## Cd2InBi5 (Cm, No. 8)
r2SCAN+rVV10 results
average volume per atom: 29.6 Å^3/atom

## Cu2HgSiSeS3 (Cm, No. 8)
r2SCAN results
crystal density: 5.52 g/cm3
energy relative to the most stable decomposition products: 30 meV atom⁻¹
atomisation energy per atom: 3.49 eV atom⁻¹

## LiYMgWO6 (P21)
PBE0 results
average volume per atom: 11.1 Å^3/atom

## MgCdZn2S4 (I-42m, No. 121)
G0W0 from r2SCAN (with r2SCAN's spin-orbit coupling added) results
minimum vertical band gap from one-shot GW with spin-orbit coupling: 3.70 eV
computed minimum direct gap minus fundamental gap from G0W0 with spin-orbit coupling: 0.00 eV

## ScHfTi6N8 (Fm-3m, No. 225)
r2SCAN results
E_form: -1.94 eV atom⁻¹

## K5Bi2Sb2 (C2/m, No. 12)
r2SCAN+rVV10 results
E_form: -0.52 eV atom⁻¹

## TmTaO4 (P2/c)
HSE06 results
remark: 4f levels left out
computed minimum direct energy gap: 6.10 eV
computed fundamental gap including spin–orbit effects: 5.65 eV

## B2 TiFe
r2SCAN results
total magnetic moment per atom: 0.00 μ_B/atom

## W3CoB3 (Cmcm, No. 63), (131) surface plane, spin-unpolarized
r2SCAN results
γ_surf: 3.38 J/m^2

## NaNiB3O7 (Cmme, No. 67), (001) surface plane, spin-unpolarized
r2SCAN+U results
γ_surf: 1.66 J/m^2

## Ag2MgGeSe4 (I-4, No. 82)
strained cells' levels (r2SCAN, without spin-orbit coupling) results
conduction-band deformation potential: 4.3 eV

## hexagonal Pd2Ge (P-62m)
PBEsol results
B_0: 179 GPa

## Ag11V6O26 (P-1, No. 2)
r2SCAN+U results
crystal density: 5.32 g/cm3
energy relative to the most stable decomposition products: 41 meV atom⁻¹

## CaWO4 (I41/a, No. 88)
r2SCAN+U results
four-phonon contribution to the total scattering rate of heat-carrying phonons at 300 K (BTE, r2SCAN+U): 4.9 %

## YPd7Cu5 (Imm2)
r2SCAN, with independent particles results
imaginary refractive index k of the film at 365 nm: 3.08
real part of the film's complex refractive index at 365 nm: 2.12

## CuCrO2 (R-3m, No. 166)
r2SCAN+U results
MFP above which phonons contribute half of κ_L at 300 K from the Boltzmann transport equation with r²SCAN+U: 109.0 nm
four-phonon contribution to the total scattering rate of heat-carrying phonons at 300 K (BTE, r2SCAN+U): 16.9 %

## MgSiAsP (Cc, No. 9), temperature: 300
r2SCAN results
largest eigenvalue of κ_lat (r2SCAN, phonon BTE, T = 300 K): 20.94 W/mK
average lattice thermal conductivity κ_L at 300 K without isotope scattering (Boltzmann transport equation, r2SCAN): 18.87 W/mK
τ_4ph⁻¹/τ_tot⁻¹ for heat-carrying modes (r2SCAN-BTE, T = 300 K): 6.3 %
κ-weighted median phonon MFP (r2SCAN, BTE, 300 K): 223.4 nm
κ_lat along the a axis at 300 K from the phonon Boltzmann equation in r2SCAN: 18.31 W/mK
BTE-calculated b-direction phonon thermal conductivity κ_ph at 300 K in r2SCAN: 17.31 W/mK

## Cd2GeSiP4 (I-4, No. 82)
MPB, on r2SCAN with the gap of HSE06 results
minimum waveguide pitch (two guides, λ = 1550 nm): 1139 nm

## Cu2HgSiTe3S (Cm, No. 8), (110) surface plane
r2SCAN+rVV10 results
γ_surf: 0.48 J/m^2

## NaBiTe2 (I41/amd)
r2SCAN+rVV10 results
remark: without spin-orbit coupling
computed bandgap energy: 0.55 eV

## MgPd7Au4 (P4/mmm, No. 123)
Meep, on r2SCAN results
extinction ratio of the wire grid at 193 nm: 12.0 dB
pass-axis transmittance of the wire grid at 193 nm: 24 %

## Cs3IO5 (P4/nmm)
r2SCANh results
high-frequency relative permittivity: 2.83
wavenumber of the lowest optical phonon at the Γ point: -51 cm^-1
maximum phonon frequency ω_max at Γ (with NAC): 828 cm^-1

## Ni2SiO4 (Fd-3m)
HSE06 results
κ-weighted median phonon MFP (HSE06, BTE, 300 K): 115.9 nm
Γ_4ph/Γ_total of heat-carrying modes (300 K, BTE, HSE06): 3.5 %

## Mg6TeS5 (C2/m)
HSE06 results
computed minimum direct energy gap: 2.76 eV
computed fundamental gap including spin–orbit effects: 2.72 eV
crystal density: 3.17 g/cm3
energy relative to the most stable decomposition products: 63 meV atom⁻¹

## ScFeAl (Cmcm)
r2SCAN, from the optical spectrum results
free-carrier plasma energy: 3.22 eV

## Ge2AsTe4 (C2/m, No. 12)
r2SCAN+rVV10 results
E_form: 0.04 eV atom⁻¹

## Hf3Al (P63/mmc)
r2SCAN results
total magnetic moment per atom: 0.00 μ_B/atom

## Sr3Sc4O9 (R3)
r2SCAN results
r2SCAN electronic dielectric constant: 4.02

## AlSiO3 (P-31m, No. 162), temperature: 300
HSE06 results
lattice thermal conductivity along the c axis at 300 K (BTE, HSE06): 45.25 W/mK

## chalcopyrite ZnSiAs2 (I-42d, No. 122)
HSE06 results
computed bandgap energy: 1.74 eV
expt.: band gap = 1.7 eV (chalcopyrite, 300 K, direct)

## tetragonal spinel Cu2GeO4
r2SCAN+U with independent particles and r2SCAN+U's gap results
independent-particle electronic dielectric constant: 4.74
abs. coeff. (589 nm): 0.00 per μm

## CaZn2Te3 (Cc)
r2SCAN+rVV10 results
average volume per atom: 32.5 Å^3/atom